According to PBEsol, the (100) surface of Y8IrZn2 (C2/m) (8.4 Å film) has a workfunction of 3.32 eV.